{"compound": "Hg1 Pd3", "space_group": "I4/mmm", "system": "(112) face", "method": "r2SCAN meta-GGA", "workfunction [eV]": 4.94}
{"compound": "Au1 Si1", "space_group": "Pnma", "system": "(201) face", "method": "r2SCAN meta-GGA", "workfunction [eV]": 4.84}